DFT results

Task: estimate the PET-MAD-S 1.6+D3(BJ) (machine-learned potential) result for rhombohedral ordered Mg0.25Hg0.5Zn0.25Te in R3m, #160 (R3m-ordered, unlike-pair fraction 20%).
Answer: energy relative to the R3m order with 40% unlike pairs 2.477 meV/atom

Q: What does SevenNet-0 (machine-learned potential) give for rhombohedral Ga2AlB2As5 in R3m, #160 (R3m-ordered, unlike-pair fraction 10%)?
A: The energy relative to the R3m order with 40% unlike pairs is 2.185 meV/atom.

Q: What does HSE06 give for rhombohedral NaBiS2 (sodium bismuth sulfide) in R3m, #160 (R3m-ordered, unlike-pair fraction 55%)?
A: The energy relative to the R3m order with 40% unlike pairs is 18.18 meV/atom.

Q: What does PBEsol give for rhombohedral ordered Mg0.25Cd0.5Zn0.25Te in R3m, #160 (R3m-ordered, unlike-pair fraction 10%)?
A: The energy relative to the R3m order with 40% unlike pairs is 0.772 meV/atom.

Q: What does HISS+SOC give for monoclinic InBiSe2 in Pm, #6 (remark: doubtful: it includes the strain energy of another functional's geometry)?
A: The energy relative to the R3m order with 40% unlike pairs is 7.040 meV/atom.

Task: estimate the r²SCAN+D3(BJ)-ATM+SOC result for triclinic ZrTeFI in P1, #1 (remark: doubtful: it includes the strain energy of another functional's geometry).
Answer: energy relative to the R3m order with 40% unlike pairs 11.71 meV/atom

Q: What does rev-vdW-DF2 give for monoclinic ordered GeSe0.5Te0.5 in Pm, #6?
A: The energy relative to the R3m order with 40% unlike pairs is 2.633 meV/atom.